1. AgGdBaTe3 (space group Cmcm): HSE06 calculated Eg^dir 1.66 eV
2. Mg2TeSe (space group R3m): r2SCAN+rVV10 formation energy per atom -1.21 eV per atom
3. Sc3MgC (space group Pm-3m): LDA calculated density 3.08 g/cm^3, energy relative to the most stable decomposition products -14 meV atom⁻¹, Fermi-level density of states 1.54 per eV per atom
4. layered hexagonal MoMgN2: HSE06 formation energy per atom -0.94 eV per atom
5. Pt2Ni12Si7 (space group P-6): PBEsol calculated band gap 0.00 eV
6. Mo4GaSe4S4 (space group F-43m): r2SCAN formation energy per atom -0.85 eV per atom
7. Fe3ScSi2 (space group P6/mmm): r2SCAN shear modulus μ 105 GPa, tensile modulus 257 GPa
8. VZr3Ba2F20 (space group P1): r2SCAN (remark: the magnetic order is undecided) total magnetic moment per atom 0.04 μB per atom
9. B2 ZnCu(211) surface: r2SCAN+rVV10 surface energy γ 1.70 J/m2
10. CaV(PO4)2 (space group C2/m): r2SCAN+U total magnetic moment per atom 0.00 μB per atom
11. Ti2SrO5 (space group Pmmn): r2SCAN calculated Eg^dir 3.57 eV
12. FeMnCaGe2 (space group I-4m2): r2SCAN maximum local moment m_max 3.49 μB, volume magnetization μ0M 0.00 T, absolute value of the spin polarization at EF 0.00 %, energy by which FM order is favored over the best competing order -73 meV per magnetic atom